DFT results

According to r²SCAN, Hf4C3O (Pm-3m) has a volume of 12.2 Å³/atom.

According to r2SCAN+U, Fe5O7 (Cm) has a net moment of 0.33 μB/atom.